Calculated properties

fluorite-type nickel disilicide, substitutional N impurity at the Si site (NSi); RPBE (remark: not checked against measurements); relaxation volume: -8.1 Å³; slope of the formation energy with tensile biaxial strain in the (001) plane: 40 meV/%; slope of the formation energy with tensile strain under uniaxial stress along [100]: 12 meV/%
Cu (space group Fm-3m), Ta on Cu's site; r2SCAN; relaxation volume (216-site supercell): 8.1 Å³; distance from the defect atom to the nearest Cu atom: 2.59 Å; Bader charge of the Ta defect atom: 1.17 e
c-indium oxide, substitutional vanadium impurity at the In site, in its lowest form at each charge; r2SCAN (remark: not checked against measurements); relaxation volume (charge 0): -7.1 Å³
zirconium monosilicide (space group Cmcm), Zr vacancy (VZr); r2SCAN; relaxation volume (192-site supercell): -2.4 Å³; distance from the vacant site to the nearest Si atom: 2.64 Å
α-quartz SiO2 (space group P3221), Mg on Si's site next to a vacancy of O, in its lowest form at each charge; HSE06 (remark: not checked against measurements); relaxation volume (charge -1, Fermi level at the valence band top): 19.1 Å³; relaxation volume (charge -1, Fermi level at the conduction band bottom): 2.3 Å³
diamond cubic silicon, In on a lattice site (InSi), in its lowest form at each charge; r2SCAN; relaxation volume (charge -1, Fermi level at the valence band top): 11.5 Å³; relaxation volume (charge -1, Fermi level at the conduction band bottom): 14.3 Å³; slope of the formation energy with tensile biaxial strain in the (001) plane (charge -1, Fermi level at the valence band top): -88 meV/%; slope of the formation energy with tensile strain under uniaxial stress along [110] (charge -1, Fermi level at the valence band top): -41 meV/%
hexagonal lanthanum oxide (space group P-3m1), Al–vacancy defect pair (AlLa–VO), in its lowest form at each charge; r2SCAN (remark: not checked against measurements); relaxation volume (charge 0): -1.9 Å³; slope of the formation energy with tensile biaxial strain in the (001) plane (charge 0): 191 meV/%; slope of the formation energy with tensile strain under uniaxial stress along [100] (charge 0, minimum over orientations): 34 meV/%; slope of the formation energy with tensile strain under uniaxial stress along [100] (charge 0, maximum over orientations): 42 meV/%
4H-silicon carbide, Sn interstitial (Sn_i), in the lowest form on its migration path; PBEsol (remark: depends on the cell's size; not checked against measurements); relaxation volume (charge 0): 24.5 Å³
baddeleyite-type hafnium oxide, substitutional Cu impurity at the Hf site (CuHf), in its lowest form at each charge; r2SCAN (remark: not checked against measurements); relaxation volume (charge -3, Fermi level at the valence band top): 10.0 Å³; relaxation volume (charge -3, Fermi level at the conduction band bottom): 7.4 Å³; slope of the formation energy with tensile biaxial strain in the (001) plane (charge -3, Fermi level at the valence band top): -197 meV/%; slope of the formation energy with tensile strain under uniaxial stress along [100] (charge -3, Fermi level at the valence band top): -162 meV/%
alpha-Al2O3 (space group R-3c), Y on Al's site, in its lowest form at each charge; HSE06 (remark: not checked against measurements); relaxation volume (charge 0): 13.1 Å³; slope of the formation energy with tensile biaxial strain in the (001) plane (charge 0): -427 meV/%; slope of the formation energy with tensile strain under uniaxial stress along [100] (charge 0): -150 meV/%
beta-silicon nitride, C–H defect pair (C_N–H_i), in its lowest form at each charge; DD-r2SCAN (remark: the pair may not be bound; not checked against measurements); relaxation volume (charge -2, Fermi level at the valence band top): 7.8 Å³; relaxation volume (charge -2, Fermi level at the conduction band bottom): 3.3 Å³; slope of the formation energy with tensile biaxial strain in the (001) plane (charge -2, Fermi level at the valence band top): -231 meV/%; slope of the formation energy with tensile strain under uniaxial stress along [100] (charge -2, Fermi level at the valence band top, minimum over orientations): -145 meV/%; slope of the formation energy with tensile strain under uniaxial stress along [100] (charge -2, Fermi level at the valence band top, maximum over orientations): 17 meV/%
zinc-blende Si0.5Ge0.5, vanadium interstitial, an ordered alloy, in the lowest form on its migration path; HSE06 (remark: not checked against measurements); relaxation volume (charge +2, Fermi level at the valence band top): 10.8 Å³; relaxation volume (charge +2, Fermi level at the conduction band bottom): 5.2 Å³
B2 nickel monoaluminide, substitutional Mg impurity at the Ni site (MgNi); PBEsol (remark: not checked against measurements); relaxation volume: 9.3 Å³; slope of the formation energy with tensile biaxial strain in the (001) plane: -69 meV/%; slope of the formation energy with tensile strain under uniaxial stress along [100]: -21 meV/%
rutile tin dioxide (space group P42/mnm), O vacancy (VO), in its lowest form at each charge; r2SCAN (remark: not checked against measurements); relaxation volume (charge +1, Fermi level at the valence band top): 1.8 Å³; relaxation volume (charge +1, Fermi level at the conduction band bottom): 10.4 Å³
MgO (space group Fm-3m), vacancy of O, in its lowest form at each charge; r2SCAN (remark: not checked against measurements); relaxation volume (charge +2, Fermi level at the valence band top): 6.5 Å³; relaxation volume (charge +2, Fermi level at the conduction band bottom): 26.1 Å³; slope of the formation energy with tensile biaxial strain in the (001) plane (charge +2, Fermi level at the valence band top): -93 meV/%; slope of the formation energy with tensile strain under uniaxial stress along [110] (charge +2, Fermi level at the valence band top): -44 meV/%
fcc iridium (space group Fm-3m), He interstitial (He_i), in the lowest form on its migration path; PBEsol (remark: this method missed its lab check); relaxation volume: 7.0 Å³
copper dialuminide (space group I4/mcm), off-center Zr on the Al site; r2SCAN (remark: a host atom left its site as it relaxed); relaxation volume (192-site supercell): 8.1 Å³; distance from the defect atom to the nearest Al atom: 2.79 Å; displacement of the Zr defect atom from the center of its site: 0.69 Å
body-centered cubic molybdenum, Ta–vacancy defect pair (TaMo–VMo), in the lowest form on its migration path; r2SCAN (remark: a rival form or path lies close; the same calculation in PBEsol missed its lab check); relaxation volume: -3.5 Å³
aluminum (space group Fm-3m), bismuth on an aluminum site at a coherent twin boundary (CTB) on (111); r2SCAN (VASP); relaxation volume (far from the fault): 18.9 Å³
baddeleyite (zirconia), F–Si defect pair (FO–SiZr), in its lowest form at each charge; r2SCAN (remark: not checked against measurements); relaxation volume (charge -1, Fermi level at the valence band top): 9.8 Å³; relaxation volume (charge -1, Fermi level at the conduction band bottom): 9.6 Å³; slope of the formation energy with tensile biaxial strain in the (001) plane (charge -1, Fermi level at the valence band top): -82 meV/%; slope of the formation energy with tensile strain under uniaxial stress along [100] (charge -1, Fermi level at the valence band top): -109 meV/%
IGZO (space group P2/m), substitutional Os impurity at the Ga site (OsGa), with its cations ordered, in its lowest form at each charge; HSE06 (remark: not checked against measurements); relaxation volume (charge +2, Fermi level at the valence band top): 10.2 Å³; relaxation volume (charge +2, Fermi level at the conduction band bottom): 17.6 Å³
tungsten (space group Im-3m), H bound to a monovacancy, H next to 5 W; r2SCAN (remark: rough, from a coarse k-mesh); relaxation volume: -4.6 Å³
gallium arsenide (space group F-43m), bismuth on an arsenic site at a coherent twin boundary (CTB) on (111), a rotation twin, charge 0; r2SCAN (VASP); relaxation volume (far from the fault): 15.4 Å³
carbon (space group Fd-3m), N interstitial (N_i), in its lowest form at each charge; DD-r2SCAN; relaxation volume (charge +1, Fermi level at the valence band top): 9.8 Å³; relaxation volume (charge +1, Fermi level at the conduction band bottom): 10.6 Å³; slope of the formation energy with tensile biaxial strain in the (001) plane (charge +1, Fermi level at the valence band top, minimum over orientations): -732 meV/%; slope of the formation energy with tensile biaxial strain in the (001) plane (charge +1, Fermi level at the valence band top, maximum over orientations): -161 meV/%; slope of the formation energy with tensile strain under uniaxial stress along [110] (charge +1, Fermi level at the valence band top, minimum over orientations): -362 meV/%; slope of the formation energy with tensile strain under uniaxial stress along [110] (charge +1, Fermi level at the valence band top, maximum over orientations): -61 meV/%